{"formula": "Am2VO4", "sg": "I4/mmm", "xc": "r2SCAN+U", "formation energy [eV/atom]": -2.97}
{"formula": "CaPt2Al", "sg": "Pmmn", "xc": "r2SCAN", "remark": "metallic, and in good metals electrons carry most of the heat", "ratio of bulk modulus to shear modulus": 2.55, "longitudinal speed of sound [km s⁻¹]": 3.40, "transverse elastic wave velocity vt [km s⁻¹]": 1.73, "Debye sound velocity vD [km s⁻¹]": 1.93, "Debye temperature θD [K]": 212, "minimum lattice thermal conductivity κ_min [W/mK]": 0.51}
{"formula": "La2Ir3Al", "sg": "R-3m", "xc": "r2SCAN", "average Bader charge of La [e]": 1.39, "average Bader charge of Ir [e]": -1.54, "average Bader charge of Al [e]": 1.83}
{"formula": "yttrium palladium bismuthide", "sg": "P63mc", "xc": "r2SCAN", "atomic volume [A^3/atom]": 24.0}
{"formula": "C12H21ClN2O", "sg": "P-1", "xc": "r2SCAN+rVV10", "average Bader charge of C [e]": 0.11, "average Bader charge of H [e]": 0.14, "average Bader charge of O [e]": -1.23, "average Bader charge of N [e]": -1.14, "average Bader charge of Cl [e]": -0.76}
{"formula": "Ag2ZnMnO4", "sg": "P2/m", "xc": "r2SCAN+U", "E(VB) − E(VB−1) in the spin channel of the valence-band maximum [eV]": 0.16}
{"formula": "Cs2BaPbF6", "sg": "Fm-3m", "xc": "r2SCAN", "formation energy [eV/atom]": -3.12}
{"formula": "CsAgBr2", "sg": "Cmcm", "xc": "r2SCAN+rVV10", "principal EFG component Vzz at the Cs site [×10²¹ V/m²]": 1.35, "ηQ(Cs)": 0.45, "magnitude of the Cs quadrupole coupling constant [MHz]": 0.112, "highest Cs NQR frequency [MHz]": 0.024, "principal EFG component Vzz at the Ag site [×10²¹ V/m²]": -3.88, "ηQ(Ag)": 0.60}